A neutral vanadium-on-niobium antisite in NbV₄In [F4̄3m, no. 216] (24-atom host supercell) was studied in DFT-HSE06, where its density of states within about 0.4 eV of the Fermi level equals 0.898 states/eV per atom.

The Ga_Ti defect in L12 TiPd₃ [Pm3̄m, no. 221] (1 in every 8 substituted) was studied in DFT-PBEsol (remark: doubtful), where its density of states within about 0.4 eV of the Fermi level equals 0.302 states/eV per atom.

Ni substituting for Zn (next to 4 Ag and 8 Zn) in Ag4Zn5 [I4/mmm] (1 in 15) was studied in AM05 (remark: doubtful: it includes the strain energy of another functional's geometry), where its substitution energy equals 0.18 eV.

a RhCu(001) slab [I4₁/amd, no. 141] (11.1-Å-thick slab) was studied in DFT-r2SCAN, where its surface energy equals 2.30 J/m².

Within PBEsol+DMFT, a slab model of the (110) surface of dimanganese arsenide (Mn₂As) (thickness t ≈ 8 Å) is found to have a largest lasting moment of a d shell in the paramagnet of 3.160 μB and a largest instantaneous moment of a d shell of 3.415 μB.

Within DFT-PBEsol, Ba₂Pd₆CuP [R3̄m, no. 166] is found to have a density of states within about 0.4 eV of the Fermi level of 0.401 states/eV per atom.

TiPdIn [P6̄2m, no. 189] was studied in DFT-PBEsol, where its bulk modulus equals 137 GPa.

Within vdW-DF-cx, the Bi_Ta defect (site 4 of 4) in a sheet of Ta₄WSe₁₀ (1 in every 8 substituted) (remark: doubtful: it includes the strain energy of another functional's geometry) is found to have a substitution energy of 3.19 eV.

Within DFT-HSE06, the Va_Cu⁰ defect in Ru₂CuO₆ [P4₂/mnm, no. 136] (36-atom supercell, referenced to the pure elements) (remark: doubtful: it includes the strain energy of another functional's geometry) is found to have a defect formation energy of 2.03 eV.

Within DFT-HSE06, Mg4Te3S [Cm] is found to have a calculated band gap of 2.70 eV.

TaRu₅ [C2/c, no. 15] was studied in AM05, where its density of states within about 0.4 eV of the Fermi level equals 0.999 states/eV per atom.

Within r2SCAN+rVV10+SOC, the Hf_Ag defect in disilver trioxide (Ag₂O₃) [Fdd2, no. 43] (1 in every 12 substituted) (remark: doubtful: it includes the strain energy of another functional's geometry) is found to have a substitution energy of -10.13 eV.

YTa₇Se₄ [Amm2, no. 38] (intermediate pair) was studied in vdW-DF2 (remark: doubtful: it includes the strain energy of another functional's geometry), where its interaction energy of the pair (negative for attraction) equals 0.070 eV.

Within HISS, a CaNi₂Cu₄(101) slab [I4/mmm, no. 139] (11.3-Å-thick slab) is found to have a work function of 4.37 eV.

Ti₅WRu₄ [P4/mmm, no. 123] was studied in mBEEF, where its density of states within about 0.2 eV of the Fermi level equals 0.450 states/eV per atom.

Within HSE06+D3(BJ), the P_S defect (site 3 of 3) in platinum sesquisulfide (Pt₂S₃) [C2/m, no. 12] (1 in every 18 substituted) is found to have a density of states within about 0.4 eV of the Fermi level of 0.169 states/eV per atom.

The S_Se defect (site 1 of 2) in Sc₈As₃PSe₄ [R3̄m, no. 166] (1 in every 8 substituted) was studied in DFT-PBEsol, where its substitution energy equals -0.36 eV.

Within MS-PBEl, a neutral Sn-on-Pd antisite in Ca2RhPdSn4 [Amm2] (32-atom cell, from the pure elements) (remark: doubtful: it includes the strain energy of another functional's geometry) is found to have a defect formation energy of 2.25 eV.

LiLa₂MoO₆ [P2₁/c, no. 14] was studied in PBEsol+DMFT, where its largest lasting moment of a d shell in the paramagnet equals 0.819 μB and its largest instantaneous moment of a d shell equals 1.620 μB.

Within HSE12, a B2 ScPt(110) slab [Pm3̄m, no. 221] (13.8-Å-thick slab) is found to have a density of states within about 0.2 eV of the Fermi level of 0.462 states/eV per atom.

The Hf_Sc defect (11-fold site) in Sc₄Ir₂Au [R3̄m, no. 166] (1 in every 16 substituted) was studied in DFT (LDA), where its density of states within about 0.4 eV of the Fermi level equals 0.603 states/eV per atom.

Within DD-RSH-CAM, a neutral Ba interstitial in NaBa3NbO6 [R-3c] (44-atom cell) is found to have a calculated gap between filled and empty levels of 0.000 eV.

Within r2SCAN+D3(BJ), a Hg₂ZnS₃(100) slab [Cmc2₁, no. 36] (6.0-Å-thick slab) is found to have a surface energy of 0.40 J/m².

Within DFT-r2SCAN, the Al_Ru⁰ defect in RuCuAl₄ [I4/mmm, no. 139] (24-atom host supercell) is found to have a density of states within about 0.4 eV of the Fermi level of 0.359 states/eV per atom.

The Zn_Nb defect in body-centered cubic niobium metal (1 in every 32 substituted) was studied in vdW-DF3-opt1, where its density of states within about 0.4 eV of the Fermi level equals 1.306 states/eV per atom.

Within mBEEF, Hf₂Ti₂Al₃ [Cmmm, no. 65] is found to have a density of states within about 0.4 eV of the Fermi level of 0.576 states/eV per atom.

an InSn₂(001) slab [I4/mmm, no. 139] (7.4-Å-thick slab) was studied in DFT (LDA) (remark: doubtful), where its density of states within about 0.2 eV of the Fermi level equals 0.676 states/eV per atom.

The (110) surface of Mn2RuSn [F-43m] (6.4 Å film) was studied in DFT (LDA), where its work function equals 4.70 eV.

The Co_Ni defect in O1-nickel dioxide (1 in every 18 substituted) was studied in r2SCAN+D3(BJ), where its lattice constant a equals 2.775 Å, its lattice constant c equals 4.389 Å, its mean distance from the doped site to its 6 nearest neighbours equals 1.857 Å and its change in volume per atom equals 0.013 %.

Within DFT-HSE06, the Va_O⁰ defect (4-fold site) in BaZnS₂O₈ [P3̄, no. 147] (36-atom host supercell) is found to have a calculated widest gap near the Fermi level of 6.259 eV and a calculated gap between filled and empty levels of 6.259 eV.

Within DFT-PBEsol, a slab model of the (112̄0) surface of ZrTa₂WC₄ (thickness ≈ 8 Å, V substituted for the outermost Ta) is found to have a mean distance to the nearest neighbour of 2.075 Å, a height between the outermost atoms of 6.380 Å and a distance from a replaced site to the nearest atom of the rest of the film of 1.906 Å.

an AuZn₅(101̄0) slab [P6̄2m, no. 189] (16.5-Å-thick slab) was studied in r2SCAN+SOC, where its calculated band gap equals 0.00 eV.